HSE06 gives CdInPSe(11-20) surface (R3m, No. 160) (6.3 Å thin film) a VBM depth below vacuum of 5.9 eV.

vdW-DF2 predicts that a neutral Sn monovacancy (next to 4 Si) in Ge2Si4Sn (Imm2, No. 44) (28-atom supercell) (remark: doubtful: a label or description may not fit the structure that was computed) has a calculated electronic gap between occupied and empty levels of 0.000 eV.

SG4 gives an Al-on-In substitution in ordered In0.25Ga0.75Sb (P3m1, No. 156) (sublattice concentration 1/4) a calculated electronic gap between occupied and empty levels of 0.000 eV.

PET-OMat-S (machine-learned potential) predicts that Bi2HgSn2 (P4/mbm, No. 127) has an atomic volume of 32 Å³/atom.

HSE12 predicts that RbLiSnCl6 (P312) has a calculated VBM–CBM gap of 4.9 eV.

AM05 gives a neutral Al monovacancy (site 3 of 5) in AgAl7La2 (P-4m2, No. 115) (40-atom host supercell, chemical potentials taken from the elemental phases) (remark: doubtful: it includes the strain energy of another functional's geometry) a ΔEf of 0.9 eV.

PET-OMAD-S (machine-learned potential) gives Al6Hf3Nb3Pd4 (Amm2, No. 38) a bulk elastic modulus of 143 GPa.

r2SCAN predicts that Cu2GeS2Se2Zn(010) surface (Pmn2_1, No. 31) (13.2 Å thin film) has an electron affinity (EA) of 4.1 eV.

r2SCAN gives CGe3Si6(11-20) surface (R3m, No. 160) (3.7 Å thin film) a calculated minimum vertical band gap of 0.847 eV.

r²SCAN+SOC gives a neutral Mo monovacancy (next to 3 N) in CMo6N3Ti2 (C2, No. 5) (36-atom host supercell, chemical potentials taken from the elemental phases) (remark: doubtful: it includes the strain energy of another functional's geometry) a ΔEf of 2.6 eV.

HSE06 gives a Sb-on-Pd substitution in InPd3 (Pm-3m, No. 221) (sublattice concentration 1/24) a density of states within about 0.4 eV of the Fermi energy of 0.278 states/eV per atom.

HSE06 predicts that Ag2F4Pd (P2_1/c, No. 14) (remark: doubtful: it includes the strain energy of another functional's geometry) has a formation enthalpy of -1.2 eV per atom.

HISS gives F6FrRu(11-20) surface (R-3m, No. 166) (8.1 Å thin film) a calculated VBM–CBM gap of 5.0 eV.

PBEsol predicts that CrHfSi2Ti (Cmmm, No. 65) has a formation enthalpy of -0.7 eV per atom.

r²SCAN+rVV10 predicts that Ga2Mg2S5 (P-3m1, No. 164) has a me* of 0.23 mₑ.

r2SCAN predicts that ordered Hf0.5Ti0.5Si2 (Pmma, No. 51) has an atomic volume of 15 Å³/atom.

rVV10 gives a Ta-on-Pt substitution in sudovikovite (PtSe2) (sublattice concentration 1/18) a density of states within about 0.4 eV of the Fermi energy of 0.329 states/eV per atom.

HSE06 predicts that a Cr-on-Ag substitution in tetragonal AgInS2 (sublattice concentration 1/8) has a calculated widest band gap in the vicinity of the Fermi level of 0.520 eV, a calculated electronic gap between occupied and empty levels of 0.230 eV, a total magnetization of the cell of 5 μB and a maximum local spin moment of 4.112 μB. Experiment gives undoped AgInS2 (chalcopyrite, I-42d) a band gap of 1.87 eV (direct).

rSCAN predicts that Sn substituting for Ga in LiAgGa2S4 (I-42m) (1 in 8) (remark: doubtful) has a total magnetization of the cell of 0.099 μB and a maximum local spin moment of 0.022 μB.

HSE06 gives As4Ga5N(100) surface (Imm2, No. 44) (5.8 Å thin film) an electron affinity (EA) of 4.4 eV.

HSE06 gives the (001) surface of SnGe2 (Imma) (12.0 Å film, hydrogen-capped) a calculated VBM–CBM gap of 0.7 eV.

PBEsol+DMFT predicts that a Mn-on-Mo substitution (site 4 of 4) in Mo3N4Ru (P-6m2, No. 187) (x_Mn = 5.56%) has a largest persistent d-electron local moment in the paramagnet of 3.452 μB and a largest unscreened (instantaneous) d-shell local moment of 3.700 μB.

PBEsol predicts that Fe4Si2Y(100) surface (P4_2/mnm, No. 136) (7.0 Å thin film) has a density of states within about 0.2 eV of the Fermi energy of 0.884 states/eV per atom, a spin polarisation near the Fermi level of -7.13 % and a maximum local spin moment of 1.826 μB.

PET-OMat-S (machine-learned potential) predicts that Au8Ga2Mg (C2/m, No. 12) has an atomic volume of 18 Å³/atom.

r2SCAN gives a Hf-on-Ti substitution (5-fold site) in GeTi2 (P4/nmm, No. 129) (sublattice concentration 1/16) a substitutional energy of -0.2 eV.

MS2 gives a freestanding sheet of I4LiSc (C2/m, No. 12) (4 layers thick) a reciprocal of the direction-averaged inverse hole effective mass of 0.722 mₑ.

PBEsol predicts that Ge5O24SiZn12 (P1, No. 1) has a shear sound speed (polycrystalline) of 2.504 km/s and a Debye temperature (elastic) of 356.9 K.

r²SCAN+SOC gives a Hg-on-In substitution (site 1 of 5) in Ca3In12Sn (P4/mmm, No. 123) (sublattice concentration 1/24) a density of states within about 0.4 eV of the Fermi energy of 0.447 states/eV per atom.

r2SCAN gives Mg2Pd3Zn(110) surface (P4/mmm, No. 123) (6.3 Å thin film) a surface energy γ of 1.3 J/m2.

revTPSS predicts that Se substituting for Sb (next to 4 Ga) in Ga3Al2P3Sb2 (R3m) (1 in 8) (remark: doubtful: it includes the strain energy of another functional's geometry) has a substitutional energy of -0.4 eV.

r²SCAN+rVV10+SOC predicts that a freestanding sheet of Hf2Se6Sn (P-31m, No. 162) (4 layers thick) has a cleavage energy Ecl of 0.3 J/m2.

rMS-RPBEl predicts that MgScSe2 (P-3m1, No. 164) has a density of states within about 0.4 eV of the Fermi energy of 0.347 states/eV per atom.